Simulation summary

compound, space group, case, functional, surface energy [J/m2]
CaPtSi, P213, "(110) surface, another cut", r²SCAN, 1.25